Computed values

[r2SCAN+U] CoK3O3 (space group P63/m, hexagonal): m_h (∥ ab) = 14 m₀
[r2SCAN meta-GGA] Y3FeAlS7 (space group P63): m_h (∥ ab) = 13 m₀, c-axis hole mass m_h,c = 1.8 m₀
[r2SCAN+rVV10] C4H2ClN3O2 (space group Pna21, orthorhombic): c-axis hole mass m_h,c = 3.7 m₀, m_h* (∥ a) = 13 m₀
[r2SCAN meta-GGA] ZnEuCsO3 (space group Cmcm, orthorhombic): m_h* (∥ a) = 1.1 m₀, c-axis hole mass m_h,c = 9.1 m₀
[r2SCAN meta-GGA] GaBaF5 (space group P21, monoclinic): effective mass of holes in a direction inclined at 7° to [10−1] = 8.1 m₀, hole effective mass along b = 16 m₀
[r2SCAN+rVV10] Ca4Se3Cl2 (space group C2/m, monoclinic): hole effective mass along b = 0.54 m₀, m_h* (∥ a) = 1.2 m₀, hole effective mass perpendicular to the ab plane = 24 m₀
[r2SCAN+U] CaFeO2Br (space group C2/m): hole effective mass along b = 17 m₀
[r2SCAN meta-GGA] Mn2WP12 (space group C2/c, monoclinic): hole effective mass along b = 0.77 m₀, effective hole mass along a direction tilted 23° from the c axis = 0.99 m₀, m_h at 23° to the (100) plane normal = 2.8 m₀
[r2SCAN+rVV10] C14H13IN2O5 (space group Cc, monoclinic): c-axis hole mass m_h,c = 5.1 m₀, hole effective mass along b = 12 m₀
[r2SCAN+rVV10] AcH2Br (space group P-3m1, trigonal): m_h (∥ ab) = 0.47 m₀
[r2SCAN+rVV10] AuAgBr4 (space group C2/c, monoclinic): hole effective mass along b = 0.80 m₀, hole effective mass at 5° from the c* axis = 1.3 m₀, hole eff. mass (5° from a) = 3.0 m₀
[r2SCAN+rVV10] Li2HgBr4 (space group I-4): m_h (∥ ab) = 1.6 m₀, c-axis hole mass m_h,c = 1.8 m₀